DFT results

When CrCuMgTe₃ in Pmmm is calculated with r2SCAN+rVV10, the calculated density is 5.60 g/cm3, the decomposition energy (negative if stable) is 237 meV/atom, the cohesive energy is 3.20 eV/atom and the density of states at the Fermi energy is 0.35 per eV per atom.

When H₃Os₂V₂ in Pbam is calculated with r²SCAN, the calculated density is 13.50 g/cm3, the decomposition energy (negative if stable) is 104 meV/atom, the cohesive energy is 4.78 eV/atom and the density of states at the Fermi energy is 0.50 per eV per atom.